Computed values

CuHfO₃ in P6₃/mmc / DFT-r2SCAN (remark: the magnetic order is undecided) / magnetic moment: 0.03 μB per atom
Sr₅As₂S₂ in Pmc2₁ / DFT-r2SCAN / magnetic moment: 0.00 μB per atom
HfMo₂O₆ in R32 / DFT-r2SCAN / magnetic moment: 0.00 μB per atom
Sc₂W in P3̄ / DFT-r2SCAN (remark: the magnetic order is undecided) / magnetic moment: 0.01 μB per atom
Rb₂Li₈Ca₇B₅₄F₈ in P4mm / r²SCAN+rVV10 / magnetic moment: 0.00 μB per atom
LaScC₂ in P4₂/mmc / r²SCAN+rVV10 / magnetic moment: 0.00 μB per atom
CuPtS2 in P42/m / r²SCAN+rVV10 (remark: the magnetic order is undecided) / magnetic moment: 0.00 μB per atom
LaGa₃O₃ in P1 / DFT-r2SCAN / magnetic moment: 0.00 μB per atom